First-principles data

Calculations on cadmium replacing gallium (Cd_Ga) (site 1 of 2) in Al3GaN4 (Cm) (1 out of 4) with PBEsol yield a substitutional energy of 4.1 eV. Calculations on sulfur replacing nitrogen (S_N) in δ-NTi (1 out of 16) with MACE-MPA-0 (machine-learned potential) yield a substitutional energy of 2.4 eV. Calculations on silicon replacing arsenic (Si_As) in AsF6Li (R-3) (1 out of 4) with WC yield a substitutional energy of -3.1 eV. With PBEsol, we obtain for Si substituting for Al in CuPt-ordered GaAlAs2 (R3m) (1 in 7) (remark: doubtful) a substitutional energy of 1.7 eV. Calculations on cadmium replacing arsenic (Cd_As) in a sheet of AsI3 (1 out of 8) with LDA (remark: doubtful: it includes the strain energy of another functional's geometry) yield a substitutional energy of 0.0 eV. With PET-OMat-S (machine-learned potential), we obtain for indium replacing silicon (In_Si) (next to 1 Mo, 3 Nb, 9 Si and 1 Ti) in MoNb2Si8Ti (C222) (1 out of 16) a substitutional energy of 1.7 eV. Calculations on germanium replacing aluminum (Ge_Al) (next to 3 As and 1 Sb) in Al3As2Sb (Cm) (1 out of 15) with PBE yield a substitutional energy of 1.5 eV. Calculations on iron replacing palladium (Fe_Pd) in Cd3Pd (Pm-3m) (1 out of 8) with MACE-MPA-0 (machine-learned potential) yield a substitutional energy of 2.0 eV. With revPBE+D3(BJ), we obtain for germanium replacing arsenic (Ge_As) in As2Li2Mg3S (P4/mmm) (1 out of 8) (remark: doubtful: it includes the strain energy of another functional's geometry) a substitutional energy of 1.5 eV. Calculations on vanadium replacing silicon (site 1 of 2) in GeN4Si2 (P21/m) (1 out of 8) with RPBE (remark: doubtful: it includes the strain energy of another functional's geometry) yield a substitutional energy of 1.5 eV. With PBE, we obtain for zinc replacing lithium (Zn_Li) in LiO6SbSr3 (R-3c) (1 out of 4) a substitutional energy of 3.4 eV. Calculations on Ga substituting for Si in α-quartz SiO2 (P3121) (1 in 9) with PBE+D4 (remark: doubtful: it includes the strain energy of another functional's geometry) yield a substitutional energy of 5.5 eV.